At the SCAN+rVV10 level, a sheet of Hf2Ti2Se7Te (space group Pm) (2 layers) shows a calculated E_gap of 0.00 eV. At the MVS level, Ag₂In₂Sn(101) surface (space group #127) (6.1 Å film) shows a calculated E_gap of 0.00 eV.